Computed values

According to HSE06 with spin-orbit coupling, Pb2VO2(SeO3)2Cl (P2_1, No. 4) (r2SCAN-optimized structure) has a computed band gap of 2.49 eV. In experiments on Pb2VO2(SeO3)2Cl (monoclinic), the band gap is 2.41 eV.
At the B3LYP level, Ba3P3O10Cl (Pca2_1, No. 29) shows a computed band gap of 7.17 eV.